DFT results

- CoSn in P63/mmc, (10-12) surface: DFT-r2SCAN E_vac − EF 4.22 eV
- Sc4GaS2 in Cmcm: DFT-r2SCAN heat of formation -1.45 eV atom⁻¹
- W2B (ditungsten boride) in Cmcm: DFT-r2SCAN density ρ 17.12 g/cm3, formation energy with respect to competing phases 26 meV/atom, E_coh per atom 7.61 eV atom⁻¹, N(EF) 0.36 per eV per atom [measured: W2B (I4/mcm): density 17.09 g/cm³]
- Mg2GeN2 in P42/mbc: DFT-PBEsol V/N 11.8 Å³/atom
- La2Rh4Zn3 in Cmce: DFT-r2SCAN V/N 17.9 Å³/atom
- Co7Al3 in C2/m: DFT-r2SCAN current spin polarization (I_maj − I_min)/(I_maj + I_min) 82 %, smallest principal value of the plasma frequency tensor 4.97 eV, ħω_p (largest principal component) 5.92 eV, ρλ product 11.1 10⁻¹⁶ Ω m², ρ0λ along the optimal transport axis 8.3 10⁻¹⁶ Ω m², resistivity times electron mean free path along the axis where the product is largest 14.6 10⁻¹⁶ Ω m²
- ordered Mg1.5Zn0.5Au3 in P21/m, (30-1) surface: DFT-r2SCAN E_vac − EF 4.35 eV
- BaBAsO5 in P3121, (10-10) surface: DD-RSH-CAM, as a correction to r2SCAN IP (DD-RSH-CAM) 9.73 eV, DD-RSH-CAM electron affinity 1.46 eV
- ordered Mg0.75Hg0.25Te in P-43m: r2SCANh calculated band gap 2.07 eV
- CdZnGe2P4 in I-4: NEVPT2 ligand-field excitation energy to the ⁴T_1(F) state of cobalt(II) 1.105 eV, energy of the ⁴T_1(⁴P) absorption band of Co²⁺ 2.48 eV
- Ac3AlS6 in Cmc21, (110) surface: r2SCAN+rVV10 (remark: about 0.5 eV less on a face of like energy) χ (semilocal DFT) 2.74 eV, ionization potential (semilocal DFT) 5.54 eV
- Cs2Sn(NH2)6 in P-3: r2SCAN+rVV10 magnetic moment per atom 0.00 Bohr magnetons per atom